First-principles data

compound & space group & method & remark & result \\
\hline
AlSc3O6 & R3 & PBE & - & heat of formation -3.3 eV atom⁻¹ \\
Mg$_5$S$_4$Se & I4/mmm & PBE & - & directionally averaged hole effective mass (harmonic mean) 0.477 m0 \\
Cs$_3$TaNb$_2$O$_9$ & Cmmm & LDA & doubtful: it includes the strain energy of another functional's geometry & heat of formation -2.8 eV atom⁻¹ \\
WSSe & P-6m2 & GFN1-xTB (tight binding) & doubtful: it relaxed to a cell whose proportions differ from the given one's by over 8% & V/N 18 Å^3/atom \\